First-principles data

According to r2SCAN, Ba5In2As [I4/mcm] has a resistivity × MFP, worst axis of 89.9 ×10⁻¹⁶ Ω m² and a spin polarization P of the electric current of 18 %.